Relaxed structures from a DFT study of the etch step (*N)2(*NH)SiF + CF4(g) → (*N)2SiF2 + *NH(CF3) (CF4 breaking the Si-N back bond (to *NH)) on β-Si3N4(0001) with 6.0 F and 6.0 NH per nm²

They can include metastable forms, forms that only their symmetry keeps from distorting, and reference structures, such as a clean host or a free molecule. Many lattices were held, and may come from another functional. Learned potentials proposed many of the starting structures, and made any amorphous part.

A slab (1 C, 13 F, 27 H, 60 N and 45 Si atoms), relaxed in r2SCAN+rVV10 with the first 60 atoms held:
146
Lattice="13.1581 0 0 -6.5791 11.3953 0 0 0 25" pbc="T T F"
H 10.907 0.976 6
H 6.859 1.361 6
H 1.971 1.461 6
H 4.328 4.775 6
H 0.28 5.159 6
H 8.55 5.26 6
H -2.251 8.573 6
H 6.859 8.958 6
H 1.971 9.058 6
H 4.546 1.866 6.36
H -0.657 2.727 6.36
H 9.269 3.005 6.359
H -2.033 5.664 6.36
H 5.922 6.525 6.36
H 2.689 6.803 6.359
H 4.546 9.463 6.36
H -0.657 10.323 6.36
H -3.89 10.602 6.359
N 8.772 0 7.197
Si 10.487 0.212 7.197
Si 7.731 1.379 7.197
Si 1.52 2.207 7.197
N -0.203 2.392 7.197
N 4.609 2.426 7.197
N 8.752 2.779 7.197
N 2.193 3.798 7.197
Si 3.908 4.011 7.197
Si 1.152 5.177 7.197
Si 8.099 6.006 7.197
N -1.97 6.225 7.197
N 6.376 6.191 7.197
N 2.173 6.577 7.197
N -4.386 7.597 7.197
Si -2.672 7.809 7.197
Si 7.731 8.975 7.197
Si 1.52 9.804 7.197
N -0.203 9.989 7.197
N 4.609 10.023 7.197
N -4.406 10.375 7.197
N 4.386 0 8.649
N 10.985 1.02 8.649
N 1.97 1.372 8.649
N 6.783 1.406 8.649
Si 5.059 1.591 8.649
Si -1.152 2.42 8.649
Si 9.251 3.586 8.649
N -2.193 3.799 8.649
N 4.406 4.818 8.649
N 0.203 5.205 8.649
N 8.549 5.171 8.649
Si -1.52 5.389 8.649
Si 5.427 6.218 8.649
Si 2.672 7.384 8.649
N 4.386 7.597 8.649
N -2.173 8.617 8.649
N 1.97 8.969 8.649
N 6.782 9.003 8.649
Si 5.059 9.188 8.649
Si -1.152 10.017 8.649
Si -3.908 11.183 8.649
N 8.772 0 10.102
Si 10.488 0.202 10.091
Si 7.739 1.385 10.091
Si 1.51 2.211 10.091
N -0.218 2.386 10.103
N 4.621 2.416 10.104
N 8.755 2.794 10.103
N 2.193 3.799 10.102
Si 3.909 4.001 10.092
Si 1.16 5.184 10.092
Si 8.089 6.009 10.092
N -1.957 6.214 10.104
N 6.361 6.186 10.103
N 2.176 6.593 10.104
N -4.385 7.596 10.102
Si -2.669 7.799 10.092
Si 7.739 8.982 10.091
Si 1.51 9.808 10.092
N -0.219 9.983 10.104
N 4.621 10.013 10.104
N -4.403 10.391 10.104
N 10.948 1.03 11.534
N 1.997 1.398 11.534
N 6.792 1.37 11.534
N 4.37 4.828 11.534
N 0.214 5.169 11.535
N 8.576 5.196 11.534
N -2.209 8.625 11.535
N 1.996 8.996 11.535
N 6.793 8.967 11.533
Si 5.076 1.588 11.57
Si -1.161 2.405 11.57
Si 9.245 3.601 11.569
Si -1.502 5.386 11.57
Si 5.417 6.205 11.57
Si 2.666 7.401 11.57
Si 5.077 9.187 11.571
Si -1.163 10.003 11.57
Si -3.916 11.198 11.571
N 4.385 -0.001 11.673
N -2.192 3.797 11.672
N 4.387 7.598 11.673
N -0.139 2.348 12.943
N 4.614 2.502 12.943
N 8.686 2.744 12.943
N 6.439 6.149 12.943
N -1.964 6.297 12.944
N 2.107 6.545 12.944
N -0.142 9.947 12.944
N 4.617 10.102 12.946
N -4.476 10.34 12.945
Si 10.462 0.231 12.977
Si 7.726 1.35 12.978
Si 1.548 2.22 12.976
Si 3.886 4.029 12.979
Si 1.148 5.151 12.98
Si 8.126 6.014 12.979
Si -2.692 7.824 12.979
Si 7.727 8.942 12.976
Si 1.544 9.814 12.979
N 2.194 3.8 13.129
N -4.384 7.594 13.128
N 2.191 11.394 13.127
H 4.647 1.98 13.812
H -0.602 2.59 13.811
H 9.124 3.03 13.811
H -1.929 5.776 13.813
H 5.973 6.39 13.81
H 2.544 6.833 13.813
H 4.665 9.586 13.817
H -0.61 10.181 13.812
H -4.029 10.618 13.812
F 2.066 1.404 14.249
F 6.762 8.9 14.247
F 10.908 1.08 14.255
F 6.768 1.327 14.255
F 4.346 4.869 14.256
F 0.19 5.124 14.256
F 8.625 5.197 14.255
F -2.234 8.666 14.255
F 2.043 8.998 14.257
F 6.591 11.337 15.594
F -0.143 2.057 16.062
C 0.042 0.839 16.564
F 1.216 0.795 17.174
F 12.236 0.582 17.436

A slab (1 C, 13 F, 27 H, 60 N and 45 Si atoms), relaxed in r2SCAN+rVV10 with the first 60 atoms held:
146
Lattice="13.1581 0 0 -6.5791 11.3953 0 0 0 25" pbc="T T F"
H 10.907 0.976 6
H 6.859 1.361 6
H 1.971 1.461 6
H 4.328 4.775 6
H 0.28 5.159 6
H 8.55 5.26 6
H -2.251 8.573 6
H 6.859 8.958 6
H 1.971 9.058 6
H 4.546 1.866 6.36
H -0.657 2.727 6.36
H 9.269 3.005 6.359
H -2.033 5.664 6.36
H 5.922 6.525 6.36
H 2.689 6.803 6.359
H 4.546 9.463 6.36
H -0.657 10.323 6.36
H -3.89 10.602 6.359
N 8.772 0 7.197
Si 10.487 0.212 7.197
Si 7.731 1.379 7.197
Si 1.52 2.207 7.197
N -0.203 2.392 7.197
N 4.609 2.426 7.197
N 8.752 2.779 7.197
N 2.193 3.798 7.197
Si 3.908 4.011 7.197
Si 1.152 5.177 7.197
Si 8.099 6.006 7.197
N -1.97 6.225 7.197
N 6.376 6.191 7.197
N 2.173 6.577 7.197
N -4.386 7.597 7.197
Si -2.672 7.809 7.197
Si 7.731 8.975 7.197
Si 1.52 9.804 7.197
N -0.203 9.989 7.197
N 4.609 10.023 7.197
N -4.406 10.375 7.197
N 4.386 0 8.649
N 10.985 1.02 8.649
N 1.97 1.372 8.649
N 6.783 1.406 8.649
Si 5.059 1.591 8.649
Si -1.152 2.42 8.649
Si 9.251 3.586 8.649
N -2.193 3.799 8.649
N 4.406 4.818 8.649
N 0.203 5.205 8.649
N 8.549 5.171 8.649
Si -1.52 5.389 8.649
Si 5.427 6.218 8.649
Si 2.672 7.384 8.649
N 4.386 7.597 8.649
N -2.173 8.617 8.649
N 1.97 8.969 8.649
N 6.782 9.003 8.649
Si 5.059 9.188 8.649
Si -1.152 10.017 8.649
Si -3.908 11.183 8.649
Si 10.507 0.189 10.101
Si 7.755 1.36 10.076
N 4.636 2.424 10.097
N 8.737 2.789 10.09
N 2.188 3.767 10.129
Si 3.901 3.995 10.081
Si 1.153 5.152 10.099
Si 8.092 6.027 10.079
N 6.372 6.185 10.083
N -1.92 6.254 10.096
N 2.154 6.57 10.085
N -4.377 7.605 10.088
Si -2.663 7.822 10.087
Si 7.746 8.984 10.083
Si 1.515 9.793 10.096
N -0.209 9.988 10.094
N 4.63 10.006 10.09
N -4.409 10.401 10.101
N 2.216 11.378 10.101
Si 1.481 2.186 10.164
N -0.258 2.377 10.191
N 6.831 1.301 11.515
Si 9.175 3.639 11.541
N 10.874 3.89 11.543
N 4.349 4.852 11.499
N 8.533 5.228 11.533
Si 5.424 6.193 11.534
Si 2.674 7.363 11.54
N -2.257 8.713 11.5
N 1.978 8.953 11.533
N 6.801 8.964 11.523
Si 5.082 9.116 11.509
N 10.969 0.975 11.59
N 1.986 1.365 11.638
Si 5.141 1.619 11.55
Si -1.336 2.476 11.627
N 0.226 5.069 11.572
Si -1.487 5.431 11.562
N 4.388 7.554 11.57
Si -1.149 10.039 11.557
Si -3.88 11.163 11.568
N 4.407 0.042 11.659
N 4.874 2.656 12.883
N 8.655 2.755 12.904
N 6.417 6.184 12.928
N -1.839 6.447 12.886
N 2.202 6.435 12.892
Si -2.696 7.893 12.947
N 4.524 9.909 12.872
N -0.136 9.953 12.933
N -4.437 10.31 12.944
Si 10.503 0.071 13.007
Si 7.767 1.32 12.96
Si 3.968 4.074 12.969
Si 1.228 5.049 12.986
Si 8.101 6.032 12.984
Si 7.729 8.94 12.97
Si 1.549 9.781 12.982
N -4.378 7.596 13.12
Si 2.107 1.976 13.248
N 2.281 3.676 13.215
N 2.223 11.361 13.151
N -0.879 2.583 13.316
H -0.429 1.744 13.661
H 5.06 2.191 13.763
H 9.007 3.108 13.787
H -1.489 6.122 13.775
H 5.934 6.424 13.785
H 2.544 6.785 13.781
H 4.746 9.473 13.758
H -0.596 10.22 13.796
H -3.933 10.528 13.797
F 3.271 1.228 14.073
F 1.025 1.341 14.244
F 6.808 1.291 14.241
F 4.379 4.927 14.25
F -2.255 8.731 14.231
F 2.003 8.924 14.248
F 6.764 8.931 14.24
F -1.885 4.398 14.311
F 0.404 5.223 14.327
F 8.566 5.196 14.254
F 11.188 0.44 14.39
C -1.477 3.137 14.467
F 10.536 2.551 14.946
F -0.623 3.078 15.497

A slab (1 C, 13 F, 27 H, 60 N and 45 Si atoms), relaxed in r2SCAN+rVV10 with the first 60 atoms held:
146
Lattice="13.1581 0 0 -6.5791 11.3953 0 0 0 25" pbc="T T F"
H 10.907 0.976 6
H 6.859 1.361 6
H 1.971 1.461 6
H 4.328 4.775 6
H 0.28 5.159 6
H 8.55 5.26 6
H -2.251 8.573 6
H 6.859 8.958 6
H 1.971 9.058 6
H 4.546 1.866 6.36
H -0.657 2.727 6.36
H 9.268 3.005 6.359
H -2.033 5.664 6.36
H 5.922 6.525 6.36
H 2.69 6.803 6.359
H 4.546 9.463 6.36
H -0.657 10.323 6.36
H -3.89 10.602 6.359
N 8.772 0 7.197
Si 10.487 0.212 7.197
Si 7.731 1.378 7.197
Si 1.52 2.207 7.197
N -0.203 2.392 7.197
N 4.609 2.426 7.197
N 8.752 2.779 7.197
N 2.193 3.798 7.197
Si 3.908 4.011 7.197
Si 1.152 5.177 7.197
Si 8.099 6.006 7.197
N -1.97 6.225 7.197
N 6.376 6.19 7.197
N 2.173 6.577 7.197
N -4.386 7.597 7.197
Si -2.672 7.809 7.197
Si 7.731 8.975 7.197
Si 1.52 9.804 7.197
N -0.203 9.989 7.197
N 4.609 10.023 7.197
N -4.406 10.375 7.197
N 4.386 0 8.649
N 10.985 1.02 8.649
N 1.97 1.372 8.649
N 6.782 1.406 8.649
Si 5.059 1.591 8.649
Si -1.152 2.42 8.649
Si 9.251 3.586 8.649
N -2.193 3.798 8.649
N 4.406 4.818 8.649
N 0.203 5.205 8.649
N 8.549 5.171 8.649
Si -1.52 5.39 8.649
Si 5.427 6.218 8.649
Si 2.672 7.384 8.649
N 4.386 7.597 8.649
N -2.173 8.617 8.649
N 1.97 8.969 8.649
N 6.782 9.003 8.649
Si 5.059 9.188 8.649
Si -1.152 10.017 8.649
Si -3.908 11.183 8.649
Si 10.463 0.202 10.078
Si 7.727 1.387 10.087
N 4.6 2.428 10.076
N 8.745 2.789 10.095
N 2.196 3.784 10.145
Si 3.905 4.015 10.078
Si 1.156 5.165 10.105
Si 8.1 6.013 10.085
N -1.936 6.217 10.108
N 6.386 6.214 10.072
N 2.183 6.57 10.087
N -4.378 7.596 10.098
Si -2.665 7.794 10.091
Si 7.74 8.977 10.086
Si 1.496 9.792 10.092
N -0.225 9.968 10.105
N 4.62 10.03 10.089
N -4.418 10.394 10.098
N 2.168 11.386 10.095
Si 1.517 2.185 10.189
N -0.231 2.35 10.177
N 10.881 1.011 11.536
N 6.749 1.416 11.52
Si 5.04 1.581 11.507
N 4.416 4.898 11.466
N 8.542 5.187 11.531
Si 5.455 6.271 11.522
Si 2.716 7.389 11.526
N -2.23 8.614 11.537
N 1.957 8.944 11.529
N 6.798 8.975 11.527
Si 5.092 9.218 11.549
Si -1.265 2.405 11.62
Si 9.215 3.6 11.565
N 10.929 3.819 11.631
N 0.232 5.131 11.578
Si -1.494 5.385 11.579
N 4.418 7.641 11.6
Si -1.183 9.983 11.559
Si -3.91 11.154 11.572
N -2.189 11.383 11.605
N 2.079 1.39 11.659
Si 10.341 0.175 12.948
N 4.457 2.573 12.858
N 8.678 2.707 12.928
Si 3.902 4.245 12.94
N 6.438 6.203 12.916
N -1.992 6.277 12.943
N 2.355 6.424 12.876
N 4.589 10.1 12.924
N -4.463 10.292 12.94
Si 7.685 1.337 12.954
Si 1.225 5.146 13.003
Si 8.117 6.006 12.98
Si -2.701 7.81 12.988
Si 7.723 8.921 12.978
Si 1.465 9.751 12.964
N -0.211 9.891 12.953
N 2.072 11.333 13.04
N 8.767 7.576 13.137
N -0.542 2.268 13.185
N 2.284 3.789 13.222
H 0.048 1.45 13.27
Si 2.547 2.027 13.259
H 4.962 2.274 13.694
H 9.184 2.933 13.779
H -1.941 5.76 13.815
H 5.979 6.513 13.764
H 2.513 6.892 13.763
H 4.651 9.589 13.798
H -0.684 10.135 13.816
H -4.01 10.592 13.798
F 3.477 0.849 14.039
F 6.68 1.366 14.198
F 4.535 4.89 14.244
F 8.58 5.162 14.246
F 0.351 5.687 14.211
F 1.991 8.932 14.229
F 6.737 8.901 14.232
F 10.551 0.89 14.334
F -2.249 8.636 14.272
F 1.464 1.617 14.385
C -0.803 2.728 14.494
F 11.179 3.418 14.547
F 0.109 3.58 14.994
F -0.827 1.758 15.413
